* 4H-SiC, Ru interstitial defect, net spin 1 μB at charge +1 and 0 μB at charge 0, in a metastable form at charge 0: DD-r²SCAN (remark: one charge is never the lowest (negative U); a lower electronic state was found; such values missed their lab check) relaxation energy (charge +1, from the geometry of charge 0) 0.85 eV, Huang Rhys factor (charge +1, from the geometry of charge 0) 32, effective phonon energy (charge +1, along the +1/0 configuration coordinate) 24 meV, relaxation energy (charge 0, from the geometry of charge +1) 0.59 eV, Huang Rhys factor (charge 0, from the geometry of charge +1) 21, effective phonon energy (charge 0, along the +1/0 configuration coordinate) 25 meV